DFT results

| Formula | Space group | Case | Method | Remark | QE at 470 nm [%] | Saturation photocurrent per unit area [A/cm²] |
|---|---|---|---|---|---|---|
| tetragonal SnHgNa2Se4 | I-4, no. 82 | wavelength: 470, thickness: 500, diameter: 20, bias: 1.2, gap: HSE06, bands: semilocal, electron mobility: 150 | a photodiode's simulation (drift-diffusion from r²SCAN+rVV10 and HSE06, with an input set by hand) | with an input set by hand | 98 | 4376.1 |